compound	space group	case	method	result
tetragonal AlSc₂YN₄	No. 139	-	DFT (PBEsol)	second-order elastic constant C33 438.9 GPa; second-order elastic constant C44 146.8 GPa
trigonal ReSSe	No. 164	-	vdW-DF-cx	second-order elastic constant C33 66.34 GPa; second-order elastic constant C44 17.17 GPa; Poisson's ratio from the Hill-averaged bulk and shear moduli 0.277
rhombohedral ordered Ga₀.₅Al₀.₅P	No. 160	in the GaAlAs₂ lattice	DFT (PBE)	second-order elastic constant C33 110.9 GPa; second-order elastic constant C44 39.00 GPa; Poisson's ratio from the Hill-averaged bulk and shear moduli 0.128; polycrystalline longitudinal sound velocity 6.011 km/s; transverse sound velocity vt of the polycrystalline aggregate 3.926 km/s; θD from elastic constants 446.3 K
tetragonal NaInO	No. 123	-	RPBE	second-order elastic constant C33 178.7 GPa; second-order elastic constant C44 29.81 GPa; Poisson's ratio from the Hill-averaged bulk and shear moduli 0.197; polycrystalline longitudinal sound velocity 4.164 km/s; transverse sound velocity vt of the polycrystalline aggregate 2.558 km/s; θD from elastic constants 316.4 K